DFT results

## amorphous InGaZnO4 of low density (5.53 g/cm³), In atom (bonded to 5 O at 2.07 to 2.18 Å), defect-free, quenched sample 7
r²SCAN with semicore states results
remark: such values missed their lab check, which had only other elements; a learned potential made the glass
¹¹⁵In NQCC (C_Q): 306 MHz

## amorphous In-Ga-Zn oxide (In:Ga:Zn = 4:1:1), In atom (bonded to 6 O; 3.72 Å from the defect) at an O vacancy holding one H (charge -1; as H on metal; the missing O was bonded to 2 In, 1 Ga and 1 Zn; nearest metals Zn at 1.8 Å, In at 1.8 Å, Zn at 2.5 Å, In at 2.7 Å and In at 3.5 Å)
r2SCAN results
remark: such values missed their lab check, which had only other elements; a learned potential made the glass; it may ionize in a larger cell; metals trap two of the electrons, and in HSE06 such forms are almost never as stable as charge +1
¹¹⁵In NQCC (C_Q): 159 MHz
electric-field-gradient (EFG) asymmetry η: 0.77

## amorphous In-Ga-Zn oxide (In:Ga:Zn = 3:1:1), In atom (bonded to 5 O and 1 H; to 6 O without the defect; 1.83 Å from the defect) at an O vacancy holding one H (charge -1; as H on metal; the missing O was bonded to 3 In; nearest metals In at 1.8 Å, In at 2.0 Å, In at 2.5 Å, Zn at 2.6 Å and In at 3.6 Å)
LAK on r²SCAN geometries results
remark: such values missed their lab check, which had only other elements; a learned potential made the glass; metals trap two of the electrons, and in HSE06 such forms are almost never as stable as charge +1
¹¹⁵In NQCC (C_Q): 132 MHz

## amorphous In2O3 (a-In2O3), In atom (bonded to 5 O; 3.44 Å from the defect) at interstitial H (charge -1; as H on metal; nearest metals In at 1.8 Å, In at 1.9 Å, In at 3.2 Å, In at 3.3 Å and In at 3.4 Å)
r2SCAN results
remark: such values missed their lab check, which had only other elements; a learned potential made the glass; usually not the lowest form at this charge; includes a lasting rearrangement of the glass
¹¹⁵In NQCC (C_Q): -217 MHz
electric-field-gradient (EFG) asymmetry η: 0.19

## amorphous In-Zn oxide (In:Zn = 1:1), In atom (bonded to 6 O; 3.83 Å from the defect) at interstitial H (charge -1; as H on metal; nearest metals Zn at 1.6 Å, In at 1.9 Å, Zn at 2.4 Å, Zn at 2.7 Å and In at 2.8 Å)
r2SCAN results
remark: such values missed their lab check, which had only other elements; a learned potential made the glass; usually not the lowest form at this charge
¹¹⁵In NQCC (C_Q): -240 MHz
electric-field-gradient (EFG) asymmetry η: 0.64

## amorphous In-Ga-Zn oxide (In:Ga:Zn = 1:2:1), In atom (bonded to 6 O; 2.47 Å from the defect) at interstitial H (charge -1; as a hydroxyl; nearest metals In at 2.5 Å, In at 2.6 Å, In at 2.6 Å, Ga at 2.9 Å and In at 3.0 Å)
r2SCAN results
remark: such values missed their lab check, which had only other elements; a learned potential made the glass; it may ionize in a larger cell; metals trap two of the electrons, and in HSE06 such forms are almost never as stable as charge +1; includes a lasting rearrangement of the glass
¹¹⁵In NQCC (C_Q): -214 MHz
electric-field-gradient (EFG) asymmetry η: 0.65

## amorphous 4:2:3 indium-gallium-zinc oxide, In atom (bonded to 6 O at 2.16 to 2.24 Å), defect-free, quenched sample 3
LAK on r²SCAN geometries results
remark: such values missed their lab check, which had only other elements; a learned potential made the glass
¹¹⁵In NQCC (C_Q): -110 MHz

## amorphous 5:1:3 indium-gallium-zinc oxide, In atom (bonded to 6 O; to 5 O without the defect; 3.45 Å from the defect) at interstitial H (charge -1; as H on metal; nearest metals In at 1.9 Å, In at 2.1 Å, Ga at 2.2 Å, Zn at 3.0 Å and Zn at 3.1 Å)
LAK on r²SCAN geometries results
remark: such values missed their lab check, which had only other elements; a learned potential made the glass; usually not the lowest form at this charge
¹¹⁵In NQCC (C_Q): 355 MHz

## amorphous 1:1:4 indium-gallium-zinc oxide, In atom (bonded to 6 O; 3.53 Å from the defect) at an O vacancy holding two H (charge +2; as one H on metal and a hydroxyl; the missing O was bonded to 1 In and 3 Zn; nearest metals Zn at 1.9 Å, Zn at 2.0 Å, Zn at 2.4 Å, In at 2.6 Å and Ga at 3.1 Å)
r2SCAN results
remark: such values missed their lab check, which had only other elements; a learned potential made the glass
¹¹⁵In NQCC (C_Q): 109 MHz
electric-field-gradient (EFG) asymmetry η: 0.45

## amorphous In-Ga mixed oxide with a molar In-to-Ga ratio of 2:1, In atom (bonded to 5 O at 2.08 to 2.29 Å), defect-free, quenched sample 1
r2SCAN results
remark: such values missed their lab check, which had only other elements; a learned potential made the glass
¹¹⁵In NQCC (C_Q): -196 MHz
electric-field-gradient (EFG) asymmetry η: 0.75

## amorphous In-Ga mixed oxide with a molar In-to-Ga ratio of 1:1, In atom (bonded to 6 O at 2.08 to 2.23 Å), defect-free, quenched sample 1
HSE06 on r²SCAN geometries results
remark: such values missed their lab check, which had only other elements; a learned potential made the glass
¹¹⁵In NQCC (C_Q): -115 MHz

## amorphous 1:1:2 indium-gallium-zinc oxide, In atom (with a share of the trapped electrons; neighbours O at 2.10, 2.14, 2.20 and 2.43 Å; nearest metal Zn at 2.76 Å; 3.35 Å from the defect) at an O vacancy holding one H (charge -1; as H on metal; the missing O was bonded to 1 In, 1 Ga and 2 Zn; nearest metals Zn at 1.9 Å, Zn at 1.9 Å, In at 2.5 Å, Ga at 2.9 Å and In at 3.4 Å)
LAK on r²SCAN geometries results
remark: such values missed their lab check, which had only other elements; a learned potential made the glass; it may ionize in a larger cell; metals trap two of the electrons, and in HSE06 such forms are almost never as stable as charge +1; includes a lasting rearrangement of the glass
¹¹⁵In NQCC (C_Q): -278 MHz
electric-field-gradient (EFG) asymmetry η: 0.47

## amorphous In-Ga mixed oxide with a molar In-to-Ga ratio of 1:2, In atom (bonded to 6 O; to 5 O without the defect; 3.58 Å from the defect) at interstitial H (charge -1; as a hydroxyl; nearest metals Ga at 2.3 Å, Ga at 2.5 Å, In at 2.7 Å, Ga at 2.9 Å and In at 3.1 Å)
LAK on r²SCAN geometries results
remark: such values missed their lab check, which had only other elements; a learned potential made the glass; metals trap two of the electrons, and in HSE06 such forms are almost never as stable as charge +1
¹¹⁵In NQCC (C_Q): -278 MHz

## amorphous 2:1:1 indium-gallium-zinc oxide, In atom (bonded to 6 O; 2.22 Å from the defect) at an O vacancy (charge +2; the missing O was bonded to 3 In and 1 Zn; nearest metals In at 2.2 Å, In at 2.2 Å, In at 2.4 Å, Zn at 2.9 Å and In at 3.6 Å)
LAK on r²SCAN geometries results
remark: such values missed their lab check, which had only other elements; a learned potential made the glass; includes a lasting rearrangement of the glass
¹¹⁵In NQCC (C_Q): -149 MHz

## amorphous In-Zn mixed oxide with a molar In-to-Zn ratio of 1:3, In atom (bonded to 5 O; 3.99 Å from the defect) at an O vacancy holding one H (charge -1; as H on metal; the missing O was bonded to 1 In and 3 Zn; nearest metals Zn at 2.0 Å, Zn at 2.1 Å, Zn at 2.4 Å, In at 2.5 Å and Zn at 3.1 Å)
r2SCAN results
remark: such values missed their lab check, which had only other elements; a learned potential made the glass; it may ionize in a larger cell; metals trap two of the electrons, and in HSE06 such forms are almost never as stable as charge +1; includes a lasting rearrangement of the glass
¹¹⁵In NQCC (C_Q): -150 MHz
electric-field-gradient (EFG) asymmetry η: 0.78

## amorphous 2:3:1 indium-gallium-zinc oxide, In atom (with a share of the trapped electrons; neighbours O at 2.08, 2.15 and 2.20 Å; nearest metal Ga at 2.75 Å; 1.77 Å from the defect) at an O vacancy (charge 0; the missing O was bonded to 1 In and 3 Ga; nearest metals In at 1.8 Å, Ga at 2.0 Å, Ga at 2.3 Å, Ga at 2.3 Å and Zn at 3.5 Å)
LAK on r²SCAN geometries results
remark: such values missed their lab check, which had only other elements; a learned potential made the glass
¹¹⁵In NQCC (C_Q): -298 MHz
electric-field-gradient (EFG) asymmetry η: 0.69